According to HSE06, Ge<sub>Si</sub> in alpha-quartz SiO<sub>2</sub> (P3<sub>2</sub>21, trigonal) (charge -1, spin 1/2, about C1 symmetry, nucleus: O with 2 Si at 1.60 to 1.63 Å, 3.29 Å from the atom with the most spin) (remark: a lower, rearranged state exists) has a l = 1 component of the spin population in the atom's PAW sphere of 0.004 electrons.
At the HSE06 level, C on O's site next to N on O's site in monoclinic HfO2 (P21/c) (charge 0, spin 1/2, on the O site with 4 Hf at a mean 2.20 Å and the O site with 3 Hf at a mean 2.08 Å, about C1 symmetry, nucleus: O with 3 Hf at 2.02 to 2.14 Å, 3.1 Å from the atom with the most spin) (remark: this charge is never the stable one) shows a l = 1 component of the spin population in the atom's PAW sphere of 0.008 electrons.